Simulation summary

acetylacetone (enol) adsorbed on W(110), with half a layer of O in threefold hollows (2×1) (coverage 0.88 per nm², intact) was studied in rev-vdW-DF2, where its closest bonding distance of adsorbate O to surface W equals 2.10 Å.